GaAs with 1×10¹³ cm⁻³ Si at +0.3% strain was studied in VASP (r²SCAN) (remark: the next with an even envelope), where its splitting to the next level equals 12.2 meV.

aluminum-doped silicon (4×10¹⁴ cm⁻³) at a strain of +0.15% was studied in VASP (PBEsol) (remark: the next with an even envelope), where its splitting to the next level equals 9.54 meV.

Within VASP (PBEsol), GaAs doped with Zn to 2×10¹³ cm⁻³ at a strain of +0.3% (remark: the next with an even envelope) is found to have a splitting to the next level of 9.84 meV.

Within effective-mass theory with HSE06 parameters and dopant level, +0.315%-strained GaAs with Ge impurities at a density of 1.3×10¹⁴ cm⁻³ (remark: the next with an even envelope) is found to have a splitting to the next level of 13.7 meV.

−0.165%-strained InP with Mg impurities at a density of 1.8×10¹⁴ cm⁻³ was studied in effective-mass theory with HSE06 parameters and dopant level (remark: the next with an even envelope), where its splitting to the next level equals 6.70 meV.

GaP with 5×10¹⁶ cm⁻³ Be at +0.39% strain was studied in VASP (PBEsol) (remark: the next with an even envelope), where its splitting to the next level equals 20.3 meV.

Si with 6×10¹⁴ cm⁻³ As at +0.1% strain was studied in effective-mass theory with HSE06 parameters and dopant level (remark: the next with an even envelope), where its splitting to the next level equals 6.02 meV.

Within VASP (PBEsol), InP containing 1×10¹⁵ cadmium atoms per cm³ and subjected to +0.35% strain (remark: the next with an even envelope) is found to have a splitting to the next level of 14.2 meV.

Within VASP (PBEsol), boron-doped silicon (3×10¹⁴ cm⁻³) at a strain of +0.6% (remark: the next with an even envelope) is found to have a splitting to the next level of 24.9 meV.

GaP with 1×10¹³ cm⁻³ Mg at +0.39% strain was studied in VASP (r²SCAN) (remark: the next with an even envelope), where its splitting to the next level equals 22.4 meV.